H1 Na1 Se1 Zn1 (R$\bar{3}$m) by r2SCAN → rms vibrational amplitude of sodium in the c direction at 298 K 0.167 Å, √⟨u_⊥c²⟩ of Na at 298 K 0.151 Å, rms vibrational amplitude of zinc in the c direction at 298 K 0.122 Å, √⟨u_⊥c²⟩ of Zn at 298 K 0.120 Å, rms vibrational amplitude of hydrogen in the c direction at 298 K 0.150 Å, √⟨u_⊥c²⟩ of H at 298 K 0.204 Å